compound; case; theory; remark; ¹⁷O quadrupolar coupling constant C_Q [MHz]
low-density a-InGaZnO4 (ρ = 4.75 g/cm³); O atom (bonded to 2 Ga and 1 Zn at 1.83 to 1.99 Å) (the lower in coupling of 2 such), pristine, quenched model 4; LAK on r2SCAN geometries; "such values missed their lab check; a learned potential made the glass; the sign means little, as η is near 1"; 3.82